Simulation summary

We ran HSE12 on orthorhombic Ag₄TiMg (Cmmm, orthorhombic) and found that its calculated band-gap energy is 0.00 eV.

When monoclinic V₂ZrHfSe₈ (P2/m, monoclinic) (under 4 GPa) is calculated with PBEsol+DMFT, the calculated band-gap energy is 0.00 eV.

When MgY2Cu2 (P4/mbm) is calculated with GGA-PBEsol, the calculated band-gap energy is 0.00 eV.

We ran DD-PBE0 on α-cristobalite GeO2 (P41212) (+2.4% shear strain between [100] and [001]) and found that its calculated band-gap energy is 7.49 eV. As measured, unstrained GeO2 (rutile, P42/mnm) has an optical gap of 5.35 eV (direct-allowed transition).